Cu<sub>4</sub>Ag<sub>12</sub>TeBr<sub>15</sub> (111) [I-43m] | DFT-r2SCAN | surface energy γ 0.12 J m⁻²
MnMg<sub>9</sub>O<sub>10</sub> (110) [Cmmm] | r²SCAN+U | surface energy γ 1.27 J m⁻²
Pt<sub>3</sub>NiSi<sub>4</sub> (012) [P2<sub>1</sub>/m], without spin polarization | DFT-r2SCAN | surface energy γ 1.30 J m⁻²
MnNb (110) [Pm-3m], without spin polarization | DFT-r2SCAN | surface energy γ 2.95 J m⁻²